Calculated properties

| crystal | space group | theory | remark | result |
|---|---|---|---|---|
| HfN (hafnium mononitride) | Fm-3m, #225 | PBEsol + non-self-consistent spin-orbit coupling on rescaled r2SCAN geometries | not checked against measurements | area-normalised bulk conductance in the ballistic limit ([1-21] direction, 300 K) 1.15 ×10¹⁵ S/m² |
| Ta2N | P-3m1 | PBEsol on rescaled r2SCAN geometries | not checked against measurements | area-normalised bulk conductance in the ballistic limit ([2-1-10] direction, 300 K) 0.692 ×10¹⁵ S/m² |
| Ru₂Al₃ | I4/mmm, #139 | RPBE on rescaled r2SCAN geometries | not checked against measurements | area-normalised bulk conductance in the ballistic limit ([010] direction, 300 K) 0.478 ×10¹⁵ S/m² |